DFT results

## HfO2(-111) (monoclinic, hydroxylated, 2.3 terminal OH + 2.3 bridging OH + 2.3 H2O per nm²), N atom (in C8H24N4Ta; bonded to 2 C and Ta; one of 3 alike) of the adsorbed product of the step O-H* + Ta(NMe2)5 → O-Ta(NMe2)4* + HNMe2, coverage 0.76 per nm²
r2SCAN on r2SCAN+rVV10 geometries results
remark: the product may have lower forms
Bader charge of N (ground state): -1.23 e
Bader charge of N (with the core hole, counting its charge): -1.18 e
adsorbate's gain of Bader electrons with the core hole (which overstates the charge transfer): 0.22
range of the initial-state N 1s shifts over the like atoms (highest less lowest): 0.31 eV